Calculated properties

crystal; space group; case; method; remark; result
carborundum; P6_3mc, no. 186; 6H polytype, in shear on (0001) along [1-100], other stresses relaxed; r2SCAN; "this method missed its lab check; the crystal gives way abruptly"; ideal shear strength (first maximum of the true stress) 32.9 GPa
IrAl3 intermetallic; P6_3/mmc, no. 194; Na3As-type structure, in shear on (01-10) along [2-1-10], other stresses relaxed; r2SCAN; "this method missed its lab check; the crystal gives way abruptly"; ideal shear strength (first maximum of the true stress) 11.5 GPa
gallium(III) antimonide; F-43m, no. 216; in shear on (001) along [110], other stresses relaxed; PBEsol; the same calculation in r2SCAN missed its lab check; ideal shear strength (first maximum of the true stress) 6.56 GPa
titanium trialuminide; I4/mmm, no. 139; D022 structure, in shear on (001) along [010], other stresses relaxed; RPBE; the same calculation in r2SCAN missed its lab check; ideal shear strength (first maximum of the true stress) 14.1 GPa
Cu6Sn5; C2/c; η′-phase structure, axes b < c < a, β = 98°, in shear on (110) along [-110], other stresses relaxed; PBEsol; "the same calculation in r2SCAN missed its lab check; earlier instabilities weren't tested"; ideal shear strength (first maximum of the true stress) 6.21 GPa
germanium; Fd-3m, no. 227; ordered alloy with lead at a site fraction x = 1/16 on the germanium sublattice, neutral Ge15Pb cell of symmetry F-43m, in shear on (111) along [11-2], other stresses relaxed; RPBE; "not checked against measurements; earlier instabilities weren't tested"; "ideal shear strength (first maximum of the true stress) 3.98 GPa; engineering shear strain at peak shear stress 28 %; ideal shear strength change (τ_alloy − τ_host)/τ_host -19.6 %"
pentatungsten trisilicide; I4/mcm, no. 140; W5Si3-type structure, in shear on (010) along [001], other stresses relaxed; r2SCAN; this method missed its lab check; "ideal shear strength (first maximum of the true stress) 18.2 GPa; ratio of ideal shear strength to shear modulus 0.158"
Ru; Fm-3m; under a constant hydrostatic pressure of 8 GPa, in shear on (111) along [11-2], other stresses relaxed, stress and strain counted from the hydrostatic state; PBEsol; "not checked against measurements; in r2SCAN an instability sets in before the peak"; "ideal shear strength (first maximum of the true stress) 26.1 GPa; engineering shear strain at peak shear stress 21 %"
GaN; P63mc; ordered alloy with In on 1 of 4 Ga sites, wurtzite structure, neutral Ga3InN4 cell of symmetry P3m1, In fills whole (0001) planes, in shear on (10-10) along [-12-10], other stresses relaxed; r2SCAN; "not checked against measurements; earlier instabilities weren't tested"; "ideal shear strength (first maximum of the true stress) 15.8 GPa; engineering shear strain at peak shear stress 28 %; ideal shear strength change (τ_alloy − τ_host)/τ_host -23.4 %"
AlP; F-43m; in shear on (111) along [-1-12], other stresses relaxed; HSE06 on r2SCAN geometries; "the same calculation in r2SCAN missed its lab check; in r2SCAN an instability sets in before the peak"; estimated ideal shear strength (ISS) at the peak strain from r2SCAN 16.3 GPa
indium mononitride; P6_3mc, no. 186; wurtzite structure, in shear on (10-10) along [-12-10], other stresses relaxed; PBEsol; the same calculation in r2SCAN missed its lab check; ideal shear strength (first maximum of the true stress) 8.75 GPa
molybdenum hemicarbide; Pbcn, no. 60; ζ-Fe2N-type structure, axes a < c < b, in shear on (010) along [100], other stresses relaxed; RPBE; "the same calculation in r2SCAN missed its lab check; in r2SCAN an instability sets in before the peak"; ideal shear strength (first maximum of the true stress) 25.1 GPa
beryllium monoxide; P6_3mc, no. 186; wurtzite structure, in shear on (10-10) along [-12-10], other stresses relaxed; r2SCAN; this method missed its lab check; "ideal shear strength (first maximum of the true stress) 29.1 GPa; ratio of ideal shear strength to shear modulus 0.175"